{"formula": "AlN", "case": "Hf–O defect pair (Hf_Al–O_N), charge -2, C1 symmetry, atom: the defect's O, with 3 Al and 1 Hf as neighbours", "xc": "PBEsol at r²SCAN's lattice", "Einstein frequency along the stiffest axis (all other atoms fixed, 72-site supercell, single k-point) [cm^-1]": 646}
{"formula": "C", "sg": "Fd-3m", "case": "S on C's site next to S on C's site, charge +1, C2h symmetry, atom: the other of the defect's two S, with 3 C and 1 S as neighbours", "xc": "PBEsol at r²SCAN's lattice", "Einstein frequency along the stiffest axis (all other atoms fixed) [cm^-1]": 774}
{"formula": "alpha-quartz O₂Si", "sg": "P3₂21", "case": "Al–F defect pair (Al_Si–Fᵢ), charge -1, C1 symmetry, atom: the defect's Al, with 4 O as neighbours", "xc": "r2SCAN meta-GGA", "Einstein frequency along the stiffest axis (all other atoms fixed) [cm^-1]": 616, "middle principal Einstein frequency of the atom with the rest of the lattice held fixed [cm^-1]": 576, "ν̃_E (softest axis, all other atoms fixed) [cm^-1]": 447}
{"formula": "ferroelectric orthorhombic HfO₂", "case": "Si substitutional on Hf (Si_Hf), charge 0, C1 symmetry, atom: the defect's Si, with 6 O as neighbours", "xc": "HSE06 at r²SCAN's lattice", "Einstein frequency along the stiffest axis (all other atoms fixed, 96-site supercell, single k-point) [cm^-1]": 514}
{"formula": "4H-SiC", "sg": "P63mc", "case": "Si on C's site next to Ti on Si's site, 4H polytype, charge 0, C3v symmetry, atom: the defect's Si, with 3 Si and 1 Ti as neighbours", "xc": "HSE06 at r²SCAN's lattice", "Einstein frequency along the stiffest axis (all other atoms fixed) [cm^-1]": 475}
{"formula": "monoclinic O₂Zr", "sg": "P2₁/c", "case": "C–N defect pair (C_O–N_O), charge +1, at a 3-fold site of O, C1 symmetry, atom: the defect's C, with 1 N and 4 Zr as neighbours", "xc": "r2SCAN meta-GGA", "Einstein frequency along the stiffest axis (all other atoms fixed) [cm^-1]": 1156, "middle principal Einstein frequency of the atom with the rest of the lattice held fixed [cm^-1]": 473, "ν̃_E (softest axis, all other atoms fixed) [cm^-1]": 433}
{"formula": "zinc-blende GaAs", "sg": "F-43m", "case": "As on Ga's site next to S on As's site, charge +1, C3v symmetry, atom: the defect's S, with 3 Ga as neighbours", "xc": "r2SCAN meta-GGA", "Einstein frequency along the stiffest axis (all other atoms fixed) [cm^-1]": 291, "middle principal Einstein frequency of the atom with the rest of the lattice held fixed [cm^-1]": 291, "ν̃_E (softest axis, all other atoms fixed) [cm^-1]": 167}
{"formula": "alpha-quartz GeO₂", "sg": "P3₁21", "case": "H–H defect pair (Hᵢ–Hᵢ), charge 0, C2 symmetry, atom: the other of the defect's two H, with 1 H as neighbours", "xc": "r2SCAN meta-GGA", "Einstein frequency along the stiffest axis (all other atoms fixed) [cm^-1]": 3166, "middle principal Einstein frequency of the atom with the rest of the lattice held fixed [cm^-1]": 735, "ν̃_E (softest axis, all other atoms fixed) [cm^-1]": 528}
{"formula": "cubic O₃Y₂", "case": "Si–Zr defect pair (Si_Y–Zr_Y), charge 0, C1 symmetry, atom: the defect's Si, with 3 O and 3 Y as neighbours", "xc": "r2SCAN meta-GGA", "Einstein frequency along the stiffest axis (all other atoms fixed) [cm^-1]": 546, "middle principal Einstein frequency of the atom with the rest of the lattice held fixed [cm^-1]": 521, "ν̃_E (softest axis, all other atoms fixed) [cm^-1]": 458}
{"formula": "GaN", "case": "P–N defect pair (P_N–Nᵢ), charge +1, C1 symmetry, atom: the defect's P, with 2 N and 4 Ga as neighbours", "xc": "r2SCAN meta-GGA", "Einstein frequency along the stiffest axis (all other atoms fixed) [cm^-1]": 560, "middle principal Einstein frequency of the atom with the rest of the lattice held fixed [cm^-1]": 451, "ν̃_E (softest axis, all other atoms fixed) [cm^-1]": 401}
{"formula": "ZnTe", "sg": "F-43m", "case": "vacancy of Te next to interstitial H, charge +1, C2v symmetry, atom: the defect's H, with 2 Zn as neighbours", "xc": "r2SCAN meta-GGA", "Einstein frequency along the stiffest axis (all other atoms fixed) [cm^-1]": 1086, "middle principal Einstein frequency of the atom with the rest of the lattice held fixed [cm^-1]": 726, "ν̃_E (softest axis, all other atoms fixed) [cm^-1]": 610}
{"formula": "h-BN", "sg": "P63/mmc", "case": "Be on B's site next to N on B's site, at the measured lattice, charge 0, Cs symmetry, atom: the defect's N, with 3 N as neighbours", "xc": "DFT (PBEsol)", "Einstein frequency along the stiffest axis (all other atoms fixed) [cm^-1]": 1116}